- GaSe, sheet: PET-MAD-S 1.6+D3(BJ) (machine-learned potential) (remark: without LO-TO splitting) ω_max(Γ) 302 1/cm